monoclinic Cd<sub>2</sub>Sn<sub>2</sub>P<sub>3</sub>As (C2, monoclinic) was studied in DFT-PBEsol, where its Debye temperature from elastic constants equals 266.9 K.
monoclinic BaPdO<sub>3</sub> (C2/m, monoclinic) was studied in DFT-PBEsol, where its Debye temperature from elastic constants equals 296.0 K.
Within PET-OMat-S (machine-learned potential), a (010)-oriented surface of monoclinic SrRh<sub>2</sub>Bi<sub>2</sub> (P2<sub>1</sub>/m, monoclinic) (thickness t = 9.5 Å) (remark: doubtful: the cells may differ in a second way, such as a distortion that only some of them made, so their differences needn't come from the stated change) is found to have a surface energy of 0.6 J m-2.
Cu2InAlTe4 (I-42m) was studied in hybrid DFT (HSE06), where its computed direct band gap equals 1.169 eV.
LiMnIrO6 (P312) was studied in DFT-PBEsol (remark: doubtful), where its lowest zone-center optical phonon frequency (negative if imaginary) equals 177.5 cm⁻¹.
An ultrathin sheet of orthorhombic SrO<sub>4</sub>Cl<sub>2</sub> (Ccce, orthorhombic) (number of layers: 2) was studied in r2SCAN+D3(BJ), where its ionisation energy equals 4.9 eV.
A (110)-oriented surface of tetragonal Ru<sub>2</sub>Pt<sub>2</sub>NiAl<sub>5</sub> (P4/mmm, tetragonal) (thickness t = 4.3 Å) was studied in DFT-PBEsol (remark: doubtful), where its DOS within ~0.2 eV of E<sub>F</sub> equals 0.835 states/eV per atom.
Within rev-vdW-DF2, hexagonal Pd<sub>3</sub>In (P6<sub>3</sub>/mmc, hexagonal) is found to have a DOS within ~0.4 eV of E<sub>F</sub> of 0.852 states/eV per atom.
Within DFT-PBEsol, a neutral vacant hydrogen site (Va<sub>H</sub>) in rhombohedral HNiOF (R3m, rhombohedral) (cell size N<sub>atoms</sub> = 28) is found to have a net spin magnetisation per cell of 13 Bohr magnetons and a maximum local spin moment of 1.587 Bohr magnetons.
A neutral vacant radium site (Va<sub>Ra</sub>) in tetragonal Li<sub>2</sub>RaSiS<sub>4</sub> (I-42m, tetragonal) (cell size N<sub>atoms</sub> = 32) was studied in mTASK, where its net spin magnetisation per cell equals 1.999 Bohr magnetons and its maximum local spin moment equals 0.142 Bohr magnetons.
A (001)-oriented surface of monoclinic RbSnCl<sub>2</sub>I (P2<sub>1</sub>/m, monoclinic) (thickness t = 8.2 Å) was studied in DFT (LDA) (remark: doubtful: it includes the strain energy of another functional's geometry), where its surface energy equals 0.2 J m-2.
Within DFT (LDA), a boron-for-silicon substitution (B<sub>Si</sub>) (site 2 of 2) in tetragonal ordered Sn<sub>0.25</sub>Si<sub>0.25</sub>Ge<sub>0.5</sub> (P-4m2, tetragonal) (1 in every 6 substituted) is found to have an energy of substitution of 1.1 eV.
Within DFT-PBEsol, a gallium-for-hafnium substitution (Ga<sub>Hf</sub>) in hexagonal Hf<sub>2</sub>S (P6<sub>3</sub>/mmc, hexagonal) (1 in every 16 substituted) is found to have an energy of substitution of 1.0 eV.
Within DFT-PBEsol, tetragonal NbMo<sub>4</sub> (I4/m, tetragonal) is found to have a DOS within ~0.2 eV of E<sub>F</sub> of 0.529 states/eV per atom.
Within hybrid DFT (HSE06), a (11-20)-oriented surface of hexagonal SrZnGa (P6<sub>3</sub>/mmc, hexagonal) (thickness t = 6.8 Å) (remark: doubtful) is found to have a DOS within ~0.2 eV of E<sub>F</sub> of 0.615 states/eV per atom.
Within r2SCAN+rVV10+SOC, an ultrathin sheet of tetragonal RuS (P4/nmm, tetragonal) (number of layers: 2) is found to have a work function Φ of 4.8 eV.
tetragonal TaTi<sub>5</sub>In<sub>2</sub> (I4/mmm, tetragonal) was studied in hybrid DFT (HSE06), where its heat of formation equals -0.1 eV/atom.
Within EAM (force field), monoclinic FePd<sub>2</sub>Pt<sub>2</sub> (Cm, monoclinic) is found to have a Voigt–Reuss–Hill shear modulus of 68.38 GPa, an isotropic Young's modulus in the Voigt–Reuss–Hill (VRH) scheme of 188.5 GPa, an ω<sub>max</sub>(Γ) of the simulation cell of 214.1 cm⁻¹, an energy relative to the composition-weighted average of FePt<sub>4</sub> and FePd<sub>4</sub> in their I4/m forms of 25.66 meV per atom, a Poisson's ratio (Hill) of 0.378 and a v<sub>L</sub> (polycrystal) of 4.725 km s⁻¹.
I substituting for Te (site 3 of 4) in HfSnTe4 (P3m1) (1 in 16) was studied in DFT (LDA), where its energy of substitution equals -0.7 eV.
tetragonal Ca<sub>2</sub>Pt<sub>3</sub>InGa<sub>4</sub> (P-4m2, tetragonal) was studied in HISS, where its DOS within ~0.4 eV of E<sub>F</sub> equals 0.360 states/eV per atom.
Within r2SCAN+D3(BJ), a (110)-oriented surface of monoclinic CdBiS<sub>2</sub>Cl (C2/m, monoclinic) (thickness t = 11.3 Å) is found to have an ionisation energy of 6.3 eV.
rhombohedral Ca<sub>3</sub>GeN<sub>3</sub> (R-3, rhombohedral) was studied in PET-OMAD-S (machine-learned potential), where its Voigt–Reuss–Hill shear modulus equals 75.86 GPa, its isotropic Young's modulus in the Voigt–Reuss–Hill (VRH) scheme equals 178.4 GPa, its elastic stiffness coefficient c<sub>11</sub> equals 162.6 GPa, its elastic stiffness coefficient c<sub>12</sub> equals 41.01 GPa, its elastic stiffness coefficient c<sub>13</sub> equals 54.96 GPa and its elastic stiffness coefficient c<sub>33</sub> equals 207.7 GPa.
Within PBEsol+DMFT, a (001)-oriented surface of orthorhombic ScVSb (Pnma, orthorhombic) (thickness t = 12.6 Å) is found to have a computed energy gap of 0.0 eV.
Within LC-ωPBE, a molybdenum-for-rhenium substitution (Mo<sub>Re</sub>) (7-fold site) in monoclinic ReI<sub>3</sub> (P2<sub>1</sub>/m, monoclinic) (1 in every 6 substituted) (remark: doubtful: the cells may be in different spin or electronic states, so their differences needn't come from the stated change) is found to have a computed width of the largest electronic gap close to E<sub>F</sub> of 5.534 eV, a computed HOMO-LUMO gap of 5.534 eV and a maximum local spin moment of 0.935 Bohr magnetons.